Calculated properties

Compound  Space group  System  Method  Remark  Result  measured
B3 aluminium phosphide  -  -  HSE06+D3  -  computed min. direct gap 4.45 eV; theoretical density 2.42 g/cm3; formation energy ΔE_cp relative to the most competing phases -483 meV per atom  smallest direct gap 3.63 eV (zincblende, at zone centre, extrapolated to 0 K), density 2.38 g/cm³ (zincblende)
NdScTe3  Cmcm  interstitial H  DFT (r2SCAN)  4f moments left out  single-atom hydrogen binding energy in the host -1.15 eV; ΔV on adding one H atom 2.4 Å3; change in total magnetic moment of the cell on adding one H atom 0.00 Bohr magnetons  -